First-principles data

formula; space group; functional; remark; result
ZnSnBiAs; R3m, No. 160; r2SCAN+rVV10; -; net spin moment 0.0 μB per atom
Y2NiGaGe5; Amm2, No. 38; r2SCAN meta-GGA; -; "shear modulus of elasticity 56 GPa; E 138 GPa"
NiAsO3; P1, No. 1; r2SCAN meta-GGA; without scattering by spins; "κph,a (300 K, r2SCAN BTE) 8.29 W/m-K; b-axis lattice thermal conductivity at 300 K from the Boltzmann transport equation with r2SCAN 5.33 W/m-K; r2SCAN BTE lattice thermal conductivity along c at 300 K 6.49 W/m-K; r2SCAN-BTE orientationally averaged lattice thermal conductivity at 300 K in the isotopically pure limit 6.69 W/m-K; κL along the highest-κ direction at 300 K (r2SCAN, BTE) 9.28 W/m-K"
Sc3BO6; Pnma, No. 62; r2SCAN meta-GGA; -; net spin moment 0.0 μB per atom